4H-SiC (P63mc), C on Si's site next to Mg on Si's site, 4H polytype, charge -1, spin 1/2, on the quasi-cubic site of Si and the quasi-cubic site of Si, about C1 symmetry, nucleus: Si with 4 C at 1.87 to 1.92 Å, 4.29 Å from the atom with the most spin; HSE06 (remark: the isotropic part lacks core polarization); principal ²⁹Si hyperfine value (smallest in size) -1.69 MHz; principal ²⁹Si hyperfine value (middle in size) -2.09 MHz; principal ²⁹Si hyperfine value (largest in size) -11.9 MHz